C16H22Br6F2P2Sn in P-1 by optB86b-vdW (remark: doubtful) => harmonic average of the effective mass of holes over crystal directions 2.338 m_e
Nb4Pt5Pd in P4/mmm by DFT-PBEsol => lowest zone-center optical phonon frequency (negative if imaginary) 44.97 cm-1
4H-Ge in P63/mmc, +3% shear strain between [11-20] and [1-100] by DFT (r2SCAN) => 50th-percentile optical transition energy 3.423 eV, strain energy E_s 3.563 meV/atom, shear stress τ 1.707 GPa
IrSeF in P3m1 by DFT (LDA) => theoretical minimum direct band gap 1.743 eV
Hf2Ga2C in R-3m by hybrid DFT (HSE06) => theoretical electronic band gap 0.00 eV
ScRh in P4/mmm by DFT (r2SCAN) => formation energy -1.10 eV atom⁻¹; vs measured: ScRh (phase not stated): formation enthalpy = -189 kJ/mol (298 K, high temperature calorimetry)
Pd5Al in P4/mmm by PBEsol+DMFT => highest long-lived on-site d-electron moment in the paramagnetic (PM) phase 0.102 μ_B, max. d-shell μ_inst 0.689 μ_B, quasi-particle mass in units of the bare band mass 1.158
CuAgZnBr4 in P1, P1 order with 50% unlike pairs by r²SCANh => theoretical electronic band gap 2.47 eV